Calculated properties

compound & symmetry & case & theory & computed minimum direct energy gap [eV] \\
\hline
CdSnHg2Se4 & Pmn21 & (110) surface, 11.4 Å film & hybrid DFT (HSE06) & 1.681 \\